formula; symmetry; system; expt.; functional; result
MgSe; P63/mmc; -; MgSe (phase not stated): refractive index = 2.42 (at 589 nm); HSEsol, of the electrons alone, at long wavelengths; "index of refraction (n) 2.171; birefringence 0.168"
trigonal InSiAsO6; No. 163; (11-24) surface; -; DFT (r2SCAN); surface energy γ 1.48 J m⁻²